DFT results

With transition-state theory on rev-vdW-DF2//r2SCAN+rVV10, we obtain for the reaction O-[C3H9Si]* + MoO2Cl2 → O-MoOCl2(O[C3H9Si])* at a full inhibitor layer of (dimethylamino)trimethylsilane (bound by SiMe3(NMe2) + H* → SiC3H9* + C2H7N; 3.4 per nm²), less one molecule per cell, on Si(100)-(2×1):OH,H (one pair per dimer, OH confined to one side of the dimer row) (10 Pa gas pressure, 1.18 nm² cell) (remark: not checked against measurements; with estimated vibrations) a log10 of the rate constant from the adsorbed state in s⁻¹ at 400 °C of 1.8.

Calculations on the reaction RuO4 → RuO4* (between the inhibitors) at a full inhibitor layer of trichloro(propyl)silane (bound by Si(nPr)Cl3 → SiC3H7Cl2* + Cl*; 2.0 per nm²) on clean (111) facet of Cu (10 Pa gas pressure, 1.48 nm² cell) with transition-state theory on rev-vdW-DF2//r2SCAN+rVV10 (remark: not checked against measurements; from a constrained structure, not a true saddle; the inhibitors move aside, over an unknown barrier; the top may be a constrained point on the way into the layer; with estimated vibrations) yield a log10 of the rate constant from the adsorbed state in s⁻¹ at 250 °C of 8.7.

Calculations on the reaction Ru(tmm)(CO)3 → Ru(tmm)(CO)2* + CO (Ru(tmm)(CO)3 = tricarbonyl(trimethylenemethane)ruthenium) at a full inhibitor layer of aniline (bound by aniline + OH* → C6H6N* + H2O; 4.5 per nm²), less one molecule per cell, on a-Al2O3 with a surface OH coverage of 7.2 per nm² (10 Pa gas pressure, 1.11 nm² cell) with transition-state theory on HSE06-D3(BJ)//r2SCAN+rVV10 (remark: not checked against measurements; from a constrained structure, not a true saddle; one patch of a glass that a learned potential made; the slab has a lower form; with estimated vibrations) yield a log10 of the rate constant from the adsorbed state in s⁻¹ at 250 °C of -23.9.

Calculations on the reaction SiMe2Cl2 → SiC2H6* + Cl* + Cl* (SiMe2Cl2 = dichlorodimethylsilane) on clean (0001) facet of Ru (10 Pa gas pressure, 1.01 nm² cell) with transition-state theory on optB88-vdW//r2SCAN+rVV10 (remark: r2SCAN+rVV10 missed its lab check on sticking probabilities; with estimated vibrations) yield a log10 of the rate constant from the adsorbed state in s⁻¹ at 250 °C of 7.4.